1. 1L-MoS₂, recoil ejection of Mo from the surface, Mo bonded to 6 S atoms of the slab and 1.56 Å lower than the highest atom, initial velocity along the outward normal, 1.40 nm² supercell, T = 0 K: r²SCAN mean length of its Mo–S bonds with the surface prior to the kick 2.40 Å, QTAIM charge of the kicked Mo atom prior to the kick 1.13 e, average QTAIM charge of the S atoms directly bonded to it before the impulse -0.57 e